cubic Cu (copper) (Fm3̄m), freestanding (111) thin film (t = 1.86 nm), 9 layers of atoms, upper face decorated with ordered oxygen adatoms at an areal density of 9 nm⁻² by RPBE on rescaled r²SCAN geometries (remark: functionals differ widely on its moments) -> N(EF) per atom of the conductor 0.414 states/(eV atom)
tetragonal W₂N (ditungsten nitride) (I4₁/amd), random vacancies on the N sublattice, c = 12.0/100 per lattice site, or 36% relative to N sites only by r²SCAN on PBEsol geometries -> DOS at EF 0.50 states/(eV atom)